| Compound | System | Method | Remark | Result |
|---|---|---|---|---|
| free-standing HfO₂(111) (cubic P4̄3m parent phase, thickness of 2 cation layers) | bare | r²SCAN+rVV10 | not checked against measurements; the film left that phase as it relaxed, and what it became depends on the search; the k-mesh can miss a band edge | ionisation energy (mean of both faces) 7.19 eV; electron affinity (mean of both faces) 2.18 eV; theoretical band gap (counting any surface states) 5.01 eV |
| slab model of the cubic ZrO₂ (110) surface (Fm-3m, free-standing, 7 cation layers) | bare, held to its symmetry | one-shot HSE06 on r²SCAN+rVV10 orbitals and geometries | this method missed its lab check; keeps its phase only while its symmetry is held; the k-mesh can miss a band edge | ionisation energy (from the bulk band edge, mean of both faces) 6.31 eV |
| unsupported 6-cation-layer Hf₀.₅Zr₀.₅O₂ (010) slab cleaved from the centrosymmetric orthorhombic Pbcn phase | indexed on a 4.9 × 5.7 × 5.2 Å cell, Hf and Zr in alternate planes, with 2 H2O taken up on each face per 26 Å² cell | HSE06 on r²SCAN+rVV10 geometries | not checked against measurements; it may have no barrier to the lower form; sensitive to the arrangement of H; only metastable; the k-mesh can miss a band edge | ionisation energy (face with the higher vacuum level) 7.43 eV; ionisation energy (face with the lower vacuum level) 6.85 eV; electron affinity (face with the higher vacuum level) 1.44 eV; electron affinity (face with the lower vacuum level) 0.85 eV; theoretical band gap (counting any surface states) 5.99 eV |